Computed values

compound & symmetry & system & functional & remark & result \\
\hline
Hf2Pt9Pd & P4/mmm, No. 123 & neutral platinum vacancy (site 3 of 4), 24-atom host supercell, chemical potentials taken from the elemental phases & r²SCAN-L & doubtful: it includes the strain energy of another functional's geometry & formation energy 1.6 eV \\
In10Sn4Bi & I4/m & - & r²SCAN+SOC & - & density of states within about 0.4 eV of the Fermi level 0.405 states/eV per atom \\
Ca6Zn5Ga & Cmmm, No. 65 & (010) surface plane, slab thickness = 7.6 Å & DFT-PBEsol & doubtful & density of states within about 0.2 eV of the Fermi level 0.863 states/eV per atom \\
CsTl2NbTe2Se2 & Fmm2, No. 42 & - & PET-OMat-S (machine-learned potential) & - & volume 39 Å³/atom \\
Pt3Te8 & R-3 & neutral H interstitial, 33-atom cell, Te-rich & SevenNet-0 (machine-learned potential) & doubtful: it relaxed to a cell whose proportions differ from the given one's by over 8% & formation energy 1.0 eV \\
RbK2NbO4 & I-42m, No. 121 & (100) surface plane, slab thickness = 8.9 Å & DFT-PBEsol & - & mean distance to the nearest neighbour 2.128 Å; distance between the film's outermost nuclei 7.882 Å; shortest distance between two atoms 1.839 Å \\
LiTlCl4 & C2/m, No. 12 & 2D sheet, N = 2 layers & r²SCAN+D4 & - & ionization potential 8.4 eV \\
LaPdGeN & P4/nmm & (100) surface, 5.9 Å film & DFT (r2SCAN) & - & work function 3.0 eV \\